Computed values

KFe₃SiO₇ in #8 by r2SCAN => density 3.52 g/cm³, cohesive energy 5.21 eV/atom